DFT results

Pd₄Sb₃Te₅ (space group R3) was studied in r2SCAN+rVV10, where its ρ equals 8.28 g/cc, its formation energy with respect to competing phases equals 14 meV per atom, its cohesive energy equals 3.59 eV atom⁻¹ and its DOS at E_F equals 0.43 per eV per atom.

Within r2SCAN+U, wolframite-type nickel(II) molybdate is found to have a ρ of 5.70 g/cc and a formation energy with respect to competing phases of -65 meV per atom.

Within r2SCAN meta-GGA, CdHf(BO3)2 (space group R-3) is found to have a ρ of 6.24 g/cc, a formation energy with respect to competing phases of -14 meV per atom and a cohesive energy of 6.42 eV atom⁻¹.

Within r2SCAN meta-GGA, ScHf4C3N2 (space group R-3m) is found to have a ρ of 11.28 g/cc, a formation energy with respect to competing phases of 4 meV per atom, a cohesive energy of 7.71 eV atom⁻¹ and a DOS at E_F of 0.14 per eV per atom.

Within r2SCAN meta-GGA, Ti3Si4 (space group Cmcm) is found to have a ρ of 4.15 g/cc, a formation energy with respect to competing phases of 105 meV per atom, a cohesive energy of 5.25 eV atom⁻¹ and a DOS at E_F of 0.48 per eV per atom.

Ba₂C (space group C2/m) was studied in r2SCAN meta-GGA, where its ρ equals 3.99 g/cc, its cohesive energy equals 3.42 eV atom⁻¹ and its DOS at E_F equals 0.507 per eV per atom.

Within r2SCAN meta-GGA, orthorhombic NbCaO₃ is found to have a ρ of 4.92 g/cc, a formation energy with respect to competing phases of 61 meV per atom, a cohesive energy of 6.45 eV atom⁻¹ and a DOS at E_F of 0.33 per eV per atom.

Within r2SCAN+U, Sr2CuTeO6 (space group I4/m) is found to have a ρ of 6.11 g/cc and a formation energy with respect to competing phases of -12 meV per atom.

Zn2TeO5 (space group C2/c) was studied in r2SCAN+rVV10, where its ρ equals 6.36 g/cc, its formation energy with respect to competing phases equals 15 meV per atom and its cohesive energy equals 3.93 eV atom⁻¹.

Within r2SCAN meta-GGA, Mo2Ga2C (space group P63/mmc) is found to have a ρ of 7.88 g/cc, a formation energy with respect to competing phases of 19 meV per atom, a cohesive energy of 5.06 eV atom⁻¹ and a DOS at E_F of 0.35 per eV per atom.

Within r2SCAN meta-GGA, CdBeSi₂P₄ (space group I-4) is found to have a ρ of 3.31 g/cc, a formation energy with respect to competing phases of 48 meV per atom and a cohesive energy of 3.79 eV atom⁻¹.

calcium orthosilicate (space group Imma) was studied in r2SCAN+rVV10, where its ρ equals 3.31 g/cc, its formation energy with respect to competing phases equals 127 meV per atom and its cohesive energy equals 6.19 eV atom⁻¹. Measurements on Ca2SiO4 (monoclinic (belite), P21/c) find a density of 3.28 g/cm³.

Within r2SCAN meta-GGA, CaSb4O8 (space group P-1) is found to have a ρ of 5.38 g/cc, a formation energy with respect to competing phases of 310 meV per atom and a cohesive energy of 4.19 eV atom⁻¹.

Within r2SCAN meta-GGA, stephanite (Ag₅SbS₄) is found to have a ρ of 6.17 g/cc, a formation energy with respect to competing phases of 8 meV per atom and a cohesive energy of 3.05 eV atom⁻¹. Experiment gives it a density of 6.28 g/cm³ (stephanite, calculated from X-ray cell).

Within r2SCAN meta-GGA, SnVCo₂ (space group Fm-3m) (NM calculation) is found to have a ρ of 9.13 g/cc, a cohesive energy of 4.21 eV atom⁻¹ and a DOS at E_F of 2.118 per eV per atom.

Within rev-vdW-DF2, lanthanum tritelluride (space group Cmcm) is found to have a ρ of 6.74 g/cc, a formation energy with respect to competing phases of -10 meV per atom and a DOS at E_F of 0.24 per eV per atom. In experiments on it, the density is 6.88 g/cm³ (orthorhombic (pseudotetragonal)).

Within r2SCAN meta-GGA, CoAs2O6 (space group P-31m) is found to have a ρ of 5.70 g/cc, a formation energy with respect to competing phases of -38 meV per atom and a cohesive energy of 4.37 eV atom⁻¹.

Within r2SCAN meta-GGA, GaCr₃C₂ (space group P6₃/mmc) is found to have a ρ of 6.35 g/cc, a formation energy with respect to competing phases of 8 meV per atom, a cohesive energy of 4.82 eV atom⁻¹ and a DOS at E_F of 0.51 per eV per atom.

Within r2SCAN meta-GGA, CaSiTeO₆ (space group P312) is found to have a ρ of 4.55 g/cc, a formation energy with respect to competing phases of 10 meV per atom and a cohesive energy of 5.20 eV atom⁻¹.

Within r2SCAN+rVV10, N6S5 (space group C2/c) is found to have a ρ of 2.40 g/cc, a formation energy with respect to competing phases of 663 meV per atom and a cohesive energy of 3.38 eV atom⁻¹.

Within r2SCAN+rVV10, MoZn₃Hg₈Te₁₂ (space group P1) is found to have a ρ of 7.26 g/cc, a formation energy with respect to competing phases of 108 meV per atom, a cohesive energy of 2.12 eV atom⁻¹ and a DOS at E_F of 0.02 per eV per atom.

Al₄Mn₁₃Ge₂Sb₂O₂₈ (space group C2/m) was studied in r2SCAN+U, where its ρ equals 4.74 g/cc and its formation energy with respect to competing phases equals -20 meV per atom.

CdI2-type hafnium(IV) telluride was studied in optB88-vdW, where its ρ equals 7.76 g/cc, its formation energy with respect to competing phases equals -109 meV per atom and its DOS at E_F equals 0.25 per eV per atom.

Ga₂CuTe₄ (space group I-42m) was studied in r2SCAN+rVV10, where its ρ equals 5.87 g/cc, its formation energy with respect to competing phases equals 39 meV per atom, its cohesive energy equals 3.15 eV atom⁻¹ and its DOS at E_F equals 0.48 per eV per atom.

Within r2SCAN meta-GGA, MgLi₄Si (space group P6/mmm) is found to have a ρ of 1.38 g/cc, a formation energy with respect to competing phases of 31 meV per atom, a cohesive energy of 2.31 eV atom⁻¹ and a DOS at E_F of 0.16 per eV per atom.

BiNdO₄ (space group C2/c) was studied in r2SCAN meta-GGA, where its ρ equals 8.10 g/cc and its formation energy with respect to competing phases equals 10 meV per atom.

Within r2SCAN+rVV10, Ge4Sb2Te7 (space group R-3m) is found to have a ρ of 6.26 g/cc, a formation energy with respect to competing phases of 28 meV per atom and a cohesive energy of 3.07 eV atom⁻¹. As measured, it has a density of 6.408 g/cm³ (trigonal, calculated from lattice parameters).

Within r2SCAN meta-GGA, Be₃Zr₂Si (space group Fmmm) is found to have a ρ of 4.68 g/cc, a formation energy with respect to competing phases of 28 meV per atom, a cohesive energy of 5.09 eV atom⁻¹ and a DOS at E_F of 0.37 per eV per atom.

Within r2SCAN meta-GGA, YSeS (space group Immm) is found to have a ρ of 4.62 g/cc, a formation energy with respect to competing phases of 18 meV per atom and a cohesive energy of 5.13 eV atom⁻¹.

Within r2SCAN meta-GGA, Y3BiSe2 (space group P-3m1) is found to have a ρ of 6.67 g/cc, a formation energy with respect to competing phases of 23 meV per atom, a cohesive energy of 4.98 eV atom⁻¹ and a DOS at E_F of 0.39 per eV per atom.

cesium strontium bromide (space group Pnma) was studied in r2SCAN+rVV10, where its ρ equals 3.84 g/cc, its formation energy with respect to competing phases equals 19 meV per atom and its cohesive energy equals 3.72 eV atom⁻¹.

Au3In20TiSe32 (space group Fmm2) was studied in r2SCAN+rVV10, where its ρ equals 5.70 g/cc, its formation energy with respect to competing phases equals 63 meV per atom, its cohesive energy equals 3.39 eV atom⁻¹ and its DOS at E_F equals 0.09 per eV per atom.